Computed values

r²SCAN predicts that Al incorporated on the Sn sublattice in Sn3Cu10 (P6_3/m) (1 in 6) (remark: doubtful) has a density of states within about 0.4 eV of the Fermi energy of 0.214 states/eV per atom.
AM05 gives VTi5N3 (Cmmm) a density of states within about 0.4 eV of the Fermi energy of 0.547 states/eV per atom.
PBEsol gives Ni3Pt4Co3Fe6 (Cmmm) a density of states within about 0.4 eV of the Fermi energy of 0.934 states/eV per atom, a spin polarization around the Fermi energy of -33.63 % and a largest local magnetic moment (spin contribution) of 2.811 μ_B.
HSEsol predicts that La incorporated on the Ca sublattice in ZnCuPdCa (R3m) (1 in 8) has a density of states within about 0.4 eV of the Fermi energy of 0.346 states/eV per atom.
r2SCAN+D3(BJ)-ATM gives SnSi5C4Ge2 (Pmm2) a density of states within about 0.4 eV of the Fermi energy of 0.106 states/eV per atom.
r2SCAN+SOC predicts that a neutral Ca-on-Al antisite in Al3RhCa2 (R-3m) (24-atom cell) has a density of states within about 0.4 eV of the Fermi energy of 0.488 states/eV per atom.
HSE06 gives a neutral S vacancy (site 2 of 2) in SnSTe (R3m) (24-atom cell) a density of states within about 0.4 eV of the Fermi energy of 0.183 states/eV per atom.
r²SCAN predicts that Sb incorporated on the As sublattice (site 1 of 3) in Mo4As3P (Pm) (1 in 12) has a density of states within about 0.4 eV of the Fermi energy of 0.601 states/eV per atom.
r²SCAN gives a neutral Fe vacancy (14-fold site) in FeCoAl (P3m1) (36-atom cell) a density of states within about 0.4 eV of the Fermi energy of 0.641 states/eV per atom, a spin polarization around the Fermi energy of -42.20 %, a M_tot per cell of 38.25 μ_B and a largest local magnetic moment (spin contribution) of 2.875 μ_B.
r²SCAN predicts that Pb incorporated on the Cu sublattice in rhombohedral perovskite CuLaO3 (1 in 8) has a density of states within about 0.4 eV of the Fermi energy of 0.261 states/eV per atom.
PBEsol gives a neutral Sc vacancy defect (site 2 of 2) in TaSc2MgN4 (P2/m) (32-atom cell) a density of states within about 0.4 eV of the Fermi energy of 0.059 states/eV per atom.
LDA gives a neutral Hf vacancy (15-fold site) in Hf2RuSi2 (C2/m) (30-atom cell) a density of states within about 0.4 eV of the Fermi energy of 0.528 states/eV per atom.
HSE06+D3(BJ) predicts that Nb incorporated on the Ta sublattice (next to 4 S and 2 Se) in MoTa3S6Se2 (Imm2) (1 in 6) (remark: doubtful: the cells may differ in a second way, such as a distortion that only some of them made, so their differences needn't come from the stated change) has a density of states within about 0.4 eV of the Fermi energy of 0.338 states/eV per atom.
rMS-RPBEl gives Nb incorporated on the vanadium sublattice in MoV3Ta2 (R-3m) (1 in 12) (remark: doubtful: the average over energy may be far from the value at the Fermi level itself, and can even change the other way) a density of states within about 0.4 eV of the Fermi energy of 0.713 states/eV per atom.
r2SCAN+rVV10 gives Ga2NiPd3La2 (P3m1) a density of states within about 0.4 eV of the Fermi energy of 0.563 states/eV per atom.
r²SCAN gives Cd incorporated on the Pt sublattice in damiaoite (In2Pt) (12.5% Cd) a density of states within about 0.4 eV of the Fermi energy of 0.387 states/eV per atom.